DFT results

Compound; Case; Theory; Remark; Result
pseudomorphic Si₀.₅Ge₀.₅/Si(001); "Ge atom (bonded to 2 Si at 2.42 Å and 1 Ge at 2.52 Å; 2.1 Å from the defect's centre; 0.8 Å into the Si0.5Ge0.5 from the interface) at a Ge vacancy (charge -1; spin moment 1 μB; 2.1 Å into the Si0.5Ge0.5 from the interface) in a stack"; PBEsol ΔSCF on HSE06 geometries; "atoms' shifts narrowly missed their lab check; one small model of the interface"; "initial-state contribution to the Ge 2p core-level shift relative to the same atom without the defect -0.55 eV; screening part of the defect-induced Ge 2p core-level shift (same atom, with vs. without the defect) -0.20 eV"
SiO₂/Si₀.₇₅Ge₀.₂₅(001) stack with the Si₀.₇₅Ge₀.₂₅ coherently strained to silicon; "Ge atom (bonded to 3 Si at 2.39 to 2.47 Å; 2.1 Å from the defect's centre; 7.4 Å into the Si0.75Ge0.25 from the interface) at a Ge vacancy (charge -1; spin moment 1 μB; 6.3 Å into the Si0.75Ge0.25 from the interface) in a stack"; PBEsol ΔSCF on HSE06 geometries; "atoms' shifts narrowly missed their lab check; one small model of the interface; the alloy is an ordered stand-in"; "Ge 2p initial-state shift with respect to the average binding energy in the interior of the Si₀.₇₅Ge₀.₂₅ without the defect -0.60 eV; Ge 2p CLS, final-state term (zero at the mean line inside defect-free Si₀.₇₅Ge₀.₂₅) -0.15 eV"